bilayer with HfSeS on top of BiTeCl | r2SCAN+rVV10 | interface binding energy: 10.6 meV/Å^2 | separation between the two sheets: 3.26 Å | interface dipole: 0.0281 eV